We ran WC on stishovite (SiO2) (P42/mnm) (remark: doubtful: it includes the strain energy of another functional's geometry) and found that its energy relative to the C2221 structure is 57.28 meV/atom.